Computed values

the aqueous cleavage of the Si-N bond of Si(NH2)2F-NHSiH3 (a cluster model of silicon nitride) by HF with H3PO4, 3 further explicit waters, etchant at 1 mol/L, its parts already together, associative path
functional: ωB97M-V/C-PCM//B3LYP-D4
remark: this method missed its lab check; probably overstates the barrier, as another protonated group would leave first; ωB97M-V's Si-N barriers are far below those from measured etch rates
activation free energy at 25 °C (largest rise from the reactants or any earlier minimum): 35.0 kJ mol⁻¹
per-bond log10 TST rate (rate in s⁻¹) for 1 M preassociated etchant at T = 25 °C: 6.7

breaking of the Si-N bond by NH2O⁻(aq) in SiN_x modeled as the cluster SiF3-NHSiH3, 3 extra explicit H2O, [etchant] = 1 M, associative pathway
functional: r2SCAN-D4/SMD//B3LYP-D4
remark: this method missed its lab check; ωB97M-V's Si-N barriers are far below those from measured etch rates
activation free energy at 25 °C (largest rise from the reactants or any earlier minimum): 41.4 kJ mol⁻¹
per-bond log10 TST rate (rate in s⁻¹) for 1 M etchant at T = 25 °C: 5.5

aqueous oxidation of the Si-Si bond of SiH2(OH)-SiH2BH3⁻ (a cluster model of boron-doped silicon) by peracetic acid, +3 explicit H2O, 1 M etchant, 1-step oxidation, alternative to the lowest route found
functional: ωB97M-V/SMD//B3LYP-D4
remark: this method missed its lab check
activation free energy at 25 °C (largest rise from the reactants or any earlier minimum): 104.1 kJ mol⁻¹

Ge wet-etch step modeled by Ge-Ge cleavage of the Ge(GeH3)2(OH)-GeH3 cluster with HF in water, direct mechanism with no adduct intermediate, 3 additional explicit waters, etchant concentration 1 mol/L
functional: LC-ωPBE-D3(BJ)/SMD//B3LYP-D4
remark: this method missed its lab check; ωB97M-V's barriers for Ge and SiGe are far above those from measured etch rates
activation free energy at 25 °C (largest rise from the reactants or any earlier minimum): 154.5 kJ mol⁻¹
per-bond log10 TST rate (rate in s⁻¹) for 1 M etchant at T = 25 °C: -14.3